DFT results

Compound & Space group & Case & experimental value & Functional & Remark & Surface formation energy [J m-2] \\
\hline
Nb$_{5}$Te$_{4}$ (110) & I4/m, #87 & - & - & r2SCAN & - & 0.36 \\
Fe$_{8}$Al (001) & I4/mmm, #139 & - & - & r2SCAN & - & 2.27 \\
Zr3NiO & Cmcm & (001) surface, no spin & - & r2SCAN & - & 1.87 \\
SiO2 & C2/m & (110) surface & SiO2 (amorphous, fused silica): mean surface energy = 0.3 J/m² (approximate, solid-vapour) & r2SCAN & perhaps lowered by a distortion & 0.97 \\
Cr$_{3}$Ge (100) & Pm$\bar{3}$n, #223 & spin-restricted & - & PBEsol & - & 2.72 \\
Ca$_{2}$Pd$_{2}$Ge (111) & Fdd2, #43 & - & - & r2SCAN & - & 0.94 \\
V$_{3}$Cr$_{2}$Ga (11$\bar{2}$0) & P$\bar{3}$m1, #164 & spin-restricted & - & PBEsol & - & 2.77 \\
TiRu$_{3}$Be$_{8}$ (01$\bar{1}$1) & P3m1, #156 & - & - & r2SCAN & - & 2.96 \\
RuNbO4 & I41md & (110) surface & - & r2SCAN & - & 1.38 \\
MgBeTe$_{2}$ (114) & I$\bar{4}$2d, #122 & - & - & r²SCAN+rVV10 & - & 0.65 \\
BaSrMgAs$_{2}$ (010) & Cmc2$_{1}$, #36 & - & - & r²SCAN+rVV10 & - & 0.81 \\
KSbO3-type Bi$_{3}$Ru$_{3}$O$_{11}$ (100) & - & - & - & r2SCAN & perhaps lowered by a distortion & 0.90 \\
K$_{2}$HgGeSe$_{4}$ (211) & I$\bar{4}$2m, #121 & - & - & r2SCAN & - & 0.31 \\
InOF (011) & Fddd, #70 & - & - & r2SCAN & may be polar & 1.27 \\
Ag$_{2}$MgGeS$_{4}$ (103) & P$\bar{4}$2m, #111 & - & - & r2SCAN & perhaps lowered by a distortion & 0.49 \\
PdPt$_{3}$ (111) & I4/mmm, #139 & - & - & r2SCAN & - & 1.83 \\